The (001) surface of Pt2Mo-type VNi2 (space group Immm) (3.8 Å film) was studied in PBEsol, where its surface energy equals 3.10 J m⁻².

tetragonal scheelite BiVO4 (0 0 1) (space group I4_1/a, no. 88) (8.7 Å film) was studied in PET-MAD-S 1.6+D3(BJ) (machine-learned potential), where its surface energy equals 0.66 J m⁻².

Within PBE, HfTiO4 (0 1 0) (space group P2_1/m, no. 11) (3.8 Å film) (remark: doubtful: it includes the strain energy of another functional's geometry) is found to have a surface energy of 0.45 J m⁻².

Within PBE, Fe4CoNi2 (0001) (space group R-3m, no. 166) (11.5 Å film) is found to have a surface energy of 2.08 J m⁻².

KNaTe (0 0 1) (space group Pnma, no. 62) (14.1 Å film) was studied in PBE, where its surface energy equals 0.27 J m⁻².

CuPt-ordered In2PAs (11-20) (space group R3m, no. 160) (4.2 Å film) was studied in SCAN (remark: doubtful: it includes the strain energy of another functional's geometry), where its surface energy equals 0.51 J m⁻².

Within r2SCAN, Hf2GeSi3 (1 0 0) (space group C2, no. 5) (6.6 Å film) (remark: doubtful: it includes the strain energy of another functional's geometry) is found to have a surface energy of 1.83 J m⁻².

CoPtAl2 (1 1 0) (space group P4/mmm, no. 123) (6.4 Å film) was studied in LDA (remark: doubtful: it includes the strain energy of another functional's geometry), where its surface energy equals 1.95 J m⁻².

Within r2SCAN, Bi2Sb2S3Te3 (0 1 0) (space group Cm, no. 8) (4.1 Å film) (remark: doubtful: it includes the strain energy of another functional's geometry) is found to have a surface energy of 0.14 J m⁻².

The (010) surface of LaSbO4 (space group Pbcn) (6.5 Å film) was studied in r2SCAN, where its surface energy equals 1.03 J m⁻².

Ti4MoN5 (1 0 0) (space group C2/m, no. 12) (8.6 Å film) was studied in PBEsol, where its surface energy equals 2.96 J m⁻².

In the lab, SiO2 (phase not stated) shows a mean surface energy of 0.307 J/m² (silica). The (001) surface of alpha-cristobalite SiO2 (space group P41212) (10.7 Å film) was studied in LDA (remark: doubtful: it includes the strain energy of another functional's geometry), where its surface energy equals 2.15 J m⁻².

Within PW91, RbKCu2O4 (0 1 0) (space group Amm2, no. 38) (4.7 Å film) (remark: doubtful: it includes the strain energy of another functional's geometry) is found to have a surface energy of 0.26 J m⁻².

YSc5N6 (1 0 0) (space group C2/m, no. 12) (4.8 Å film) was studied in PET-OMat-S (machine-learned potential), where its surface energy equals 2.89 J m⁻².

In experiments on Sn (I41/amd), the mean surface energy is 0.68 J/m² (at the melting point). A (1 0 0) slab of white tin (Sn) (8.9 Å film) was studied in revPBE (remark: doubtful: it includes the strain energy of another functional's geometry), where its surface energy equals 0.33 J m⁻².

Ca2NF (11-20) (space group R-3m, no. 166) (7.1 Å film) was studied in PBE, where its surface energy equals 1.10 J m⁻².

Within PBEsol, Ta2AsP (0 1 0) (space group Imm2, no. 44) (6.8 Å film) (remark: doubtful: it includes the strain energy of another functional's geometry) is found to have a surface energy of 2.73 J m⁻².

Within PET-OMAD-S (machine-learned potential), the (001) surface of MoCr2Si6 (space group C222) (12.9 Å film) is found to have a surface energy of 1.93 J m⁻².

C14 ZrMn2 (10-10) (space group P6_3/mmc, no. 194) (12.6 Å film) was studied in PBEsol, where its surface energy equals 2.62 J m⁻².

orthorhombic WP (0 0 1) (12.5 Å film) was studied in SevenNet-l3i5 (machine-learned potential), where its surface energy equals 1.68 J m⁻².

The (010) surface of InSc2N3 (space group Immm) (4.5 Å film) was studied in SevenNet-0 (machine-learned potential), where its surface energy equals 0.89 J m⁻².

Within PBE, MnMoN2 (11-20) (space group P6_3/mmc, no. 194) (4.2 Å film) (remark: doubtful: it includes the strain energy of another functional's geometry) is found to have a surface energy of 2.58 J m⁻².

Within r2SCAN, cuprite Cu2O (1 1 1) (12.2 Å film) is found to have a surface energy of 0.98 J m⁻².

MoRuN2 (1 0 0) (space group Pnnm, no. 58) (7.4 Å film) was studied in LDA (remark: doubtful: it includes the strain energy of another functional's geometry), where its surface energy equals 1.60 J m⁻².